Calculations on NaCaLaF₆ in P3 with DD-RSH-CAM yield a theoretical smallest direct gap of 13.53 eV.

Calculations on RbK5P2 in P3m1 with Hartree-Fock (remark: without LO-TO splitting) yield a maximum zone-center phonon frequency (no LO-TO splitting) of 182 cm^-1.

Calculations on SnGeSSe in R3m (P = 1.5 GPa) with DFT-r2SCAN yield an average volume per atom of 23.5 Å³/atom.

Calculations on Nd₃SiN in Pm-3m with LDA+U yield an average volume per atom of 22.0 Å³/atom.

With optB88-vdW, we obtain for KNbO₃ (potassium metaniobate) in P4mm (uniaxial strain ∥ [001]: -1.5%) a strain energy of 1.527 meV per atom and a tension-positive uniaxial stress of -2.586 GPa.

Calculations on Ti₅Ta in P-62m with PET-OMAD-S (machine-learned potential) (remark: doubtful: the cell is unstable against strain in DFT) yield an incompressibility of 123 GPa.

Experiment gives unstrained CaF2 (Fm-3m) a band gap of 11.8 eV. Calculations on CaF₂ (calcium difluoride) in Fm-3m (uniaxial strain ∥ [110]: -1.5%) with CAM-B3LYP yield a theoretical band gap Eg of 12.64 eV.

With DFT-HSE06, we obtain for MgCu₂Ga in Fm-3m an average volume per atom of 14.1 Å³/atom.